formula & system & theory & remark & result \\
\hline
otherwise clean Ge(001)-(2×1) surface & reaction Si2H5* → SiH(SiH3)* + H* (decomposition of an adsorbed fragment; the group's H moves to a surface Ge atom that is bonded to its site, and its Si atom bonds to a surface Ge atom that is bonded to its site) at neighbouring atoms of two dimers in one row (Ge-Si2H5 and Ge-H), surface cell area 2.56 nm² & transition-state theory on rev-vdW-DF2//r2SCAN+rVV10 & r2SCAN+rVV10 missed its lab check on barriers; a state with two lone dangling bonds may have a lower, spin-polarized form & log10 of the rate constant of crossing the barrier in s⁻¹ (from the start of the path, 300 °C) 7.5; log10 of the rate constant of crossing the barrier in s⁻¹ (from the start of the path, 400 °C) 8.3; log10 of the rate constant of crossing the barrier in s⁻¹ (from the start of the path, 500 °C) 9.0 \\
otherwise Cl-terminated Si(001)-(2×1) & reaction GeH3SiH3(g) → GeH2SiH3* + H* (dissociative adsorption) at the two atoms of one dimer (bare Si and bare Si), 2.36 nm² surface cell & transition-state theory on HSE06-D3(BJ)//r2SCAN+rVV10 with a ωB97M-V cluster correction & r2SCAN+rVV10 missed its lab check on barriers & log10 of the rate constant of crossing the barrier in s⁻¹ (from the adsorbed state, 800 °C) 10.7; log10 of the rate constant of crossing the barrier in s⁻¹ (from the adsorbed state, 1000 °C) 11.0 \\